Simulation summary

formula  symmetry  functional  shear modulus G [GPa]  elastic modulus [GPa]
orthorhombic Fe₃GaIr₂  Immm  r2SCAN  92  241
monoclinic As₇Ba₇Cu₄KO₃₂S  Pm  r2SCAN+U  20  55